Task: estimate the DFT-r2SCAN result for Ru substituting for Cu at the Σ5 (310)[001] symmetric tilt grain boundary in θ-CuAl2 (1.1 solute atoms per nm²) (remark: not checked against measurements; may include another fault beside the boundary; the solute's site lies off the boundary plane).
Answer: minimum E_seg with respect to an equivalent bulk CuAl2 site (negative if bound) -0.01 eV